{"compound": "Mg2Rh3Y3Zn", "space_group": "Amm2, #38", "method": "r2SCAN", "average volume per atom [Å^3/atom]": 19.9}
{"compound": "C10H9Br4N3Pt", "space_group": "P21/m", "method": "r²SCAN+rVV10", "effective mass of electrons [m_0]": 0.49}
{"compound": "HRe3S4", "space_group": "C2/m, #12", "method": "r²SCAN shifted to the HSE06 gap", "theoretical E_onset − Eg [eV]": 0.46, "E_onset (direct absorption, α = 10/μm) [eV]": 2.85, "direct optical absorption coefficient α at λ = 589 nm [per μm]": 0.00, "η_max of an ideal 0.5 μm thick solar cell (direct transitions only) [%]": 11.0}
{"compound": "CGa6Nb10", "space_group": "P-31m, #162", "method": "r2SCAN", "minimum niobium–carbon bond distance d_min [Å]": 2.25, "first-neighbor distance r(Nb–Nb) [Å]": 2.64, "minimum niobium–gallium bond distance d_min [Å]": 2.70}
{"compound": "FePa2Pt3Si4", "space_group": "P-4m2, #115", "method": "r2SCAN", "net magnetic moment μ [Bohr magnetons per atom]": 0.00}
{"compound": "CaPtIn5", "space_group": "P4/mmm", "method": "r2SCAN", "elastic tensor component C11 [GPa]": 115, "elastic tensor component C12 [GPa]": 32.1, "elastic tensor component C13 [GPa]": 42.0, "elastic tensor component C33 [GPa]": 95.9, "elastic tensor component C44 [GPa]": 21.5, "elastic tensor component C66 [GPa]": 25.8}
{"compound": "CsLi2Cd2F7", "space_group": "Imm2", "method": "r2SCAN", "average volume per atom [Å^3/atom]": 14.4}
{"compound": "Sc2MgAg", "space_group": "P4/mmm", "method": "r2SCAN", "average Bader charge of Sc [e]": 1.29, "average Bader charge of Ag [e]": -2.58}